Simulation summary

cubic AgBiS2 [Fd-3m] by DFT (r2SCAN) -> density 7.07 g/cm^3, energy relative to the most stable decomposition products 12 meV atom⁻¹, atomization energy per atom 3.07 eV per atom [experimental value: AgBiS2 (matildite, P-3m1): density = 6.9 g/cm³ (measured density)]
orthorhombic Cs3FeO4 [Fmm2] by r2SCAN+U -> density 4.70 g/cm^3, energy relative to the most stable decomposition products 48 meV atom⁻¹
monoclinic Li2AlCrO4 [P2/c] by r2SCAN+U -> density 3.89 g/cm^3, energy relative to the most stable decomposition products 3 meV atom⁻¹
orthorhombic TlHgCl3 [Pnma] by r2SCAN+rVV10 -> density 6.33 g/cm^3, energy relative to the most stable decomposition products -15 meV atom⁻¹, atomization energy per atom 2.43 eV per atom
Na2NiTiO4 [P2/c] by r2SCAN+U -> density 4.30 g/cm^3, energy relative to the most stable decomposition products -6 meV atom⁻¹ [experimental value: Na2NiTiO4 (NaFeO2 type, R-3m): density = 4.29 g/cm³ (X-ray density)]
tetragonal RbO2 [I4/mmm] by DFT (r2SCAN) -> density 3.22 g/cm^3 [experimental value: RbO2 (tetragonal, I4/mmm): density = 3 g/cm³ (298 K)]
tetragonal Y2Tc3NiB4 [P-4m2], no spin by r2SCAN+rVV10 -> density 6.96 g/cm^3, atomization energy per atom 6.28 eV per atom, DOS at the Fermi level 0.495 per eV per atom
cubic BaZn [Pm-3m] by DFT (r2SCAN) -> density 4.96 g/cm^3, energy relative to the most stable decomposition products 27 meV atom⁻¹, atomization energy per atom 1.91 eV per atom, DOS at the Fermi level 0.72 per eV per atom
orthorhombic MgMnAl [Imma] by DFT (r2SCAN) -> density 3.43 g/cm^3, atomization energy per atom 2.96 eV per atom, DOS at the Fermi level 0.581 per eV per atom
Cu3MnO4 [Pmma] by DFT (r2SCAN) -> density 5.87 g/cm^3, energy relative to the most stable decomposition products 16 meV atom⁻¹, atomization energy per atom 4.43 eV per atom
Co2C [Pnnm] by DFT-PBE -> density 7.90 g/cm^3, energy relative to the most stable decomposition products 105 meV atom⁻¹, atomization energy per atom 5.86 eV per atom, DOS at the Fermi level 0.93 per eV per atom [experimental value: density = 7.76 g/cm³]
monoclinic PdPt2Cl6 [C2/m] by r2SCAN+rVV10 -> density 5.66 g/cm^3, atomization energy per atom 3.31 eV per atom
rhombohedral Mg2MnMoO6 [R3] by r2SCAN+U+rVV10 -> density 4.62 g/cm^3, energy relative to the most stable decomposition products 42 meV atom⁻¹
monoclinic NaNiZr2F11 [C2/m] by r2SCAN+U -> density 3.72 g/cm^3, energy relative to the most stable decomposition products 8 meV atom⁻¹
tetragonal LiBO2 by r2SCAN+rVV10 -> density 2.92 g/cm^3, energy relative to the most stable decomposition products -42 meV atom⁻¹, atomization energy per atom 6.01 eV per atom [experimental value: LiBO2 (P21/c): density = 2.18 g/cm³]
CrFeCoGe [I-4m2] by DFT (r2SCAN) -> density 8.42 g/cm^3, energy relative to the most stable decomposition products 169 meV atom⁻¹, atomization energy per atom 4.14 eV per atom, DOS at the Fermi level 0.39 per eV per atom
CsCl-type LaHg, no spin by DFT (r2SCAN) -> density 9.52 g/cm^3, atomization energy per atom 2.77 eV per atom, DOS at the Fermi level 1.59 per eV per atom
orthorhombic Na3VO4 [Pmn2_1] by DFT (r2SCAN) -> density 2.60 g/cm^3, energy relative to the most stable decomposition products -82 meV atom⁻¹, atomization energy per atom 4.75 eV per atom [experimental value: Na3VO4 (cubic): density = 2.722 g/cm³]
trigonal TiVI6 [P-31m] by r2SCAN+rVV10 -> density 5.03 g/cm^3, energy relative to the most stable decomposition products -10 meV atom⁻¹, atomization energy per atom 3.18 eV per atom
La3Ti2N5Cl2 [I4/mmm] by DFT (r2SCAN) -> density 5.61 g/cm^3, energy relative to the most stable decomposition products -92 meV atom⁻¹, atomization energy per atom 6.04 eV per atom
Mg8O7(OH)2 [P-1] by r2SCAN+rVV10 -> density 3.36 g/cm^3, energy relative to the most stable decomposition products 41 meV atom⁻¹
monoclinic KVTcO5 [P2_1/m] by r2SCAN+U -> density 3.88 g/cm^3, energy relative to the most stable decomposition products 10 meV atom⁻¹
orthorhombic NaGe2N3 [Imm2] by DFT (r2SCAN) -> density 4.77 g/cm^3, energy relative to the most stable decomposition products 75 meV atom⁻¹, atomization energy per atom 4.13 eV per atom
orthorhombic Na2MgBeN2 [Cmc2_1] by DFT-PBE -> density 2.07 g/cm^3, energy relative to the most stable decomposition products 201 meV atom⁻¹, atomization energy per atom 3.33 eV per atom